Simulation summary

crystal, symmetry, system, method, mean electron effective mass [m_e]
GeSi3O8, C2/m, +2.25% biaxial strain in the (010) plane, LDA, 0.46